HF-covered rutile GeO$_{2}$(110) (8.4 HF/nm², initially bare), reaction HF(g) → HF(surface, split or whole), 1.07 nm² cell by rev-vdW-DF2//r²SCAN+rVV10 (remark: not checked against measurements; sensitive to the slab's thickness) → mean reaction energy (from zero up to this coverage) -1.11 eV, mean reaction energy (from 5.6 per nm² up to this coverage) -0.61 eV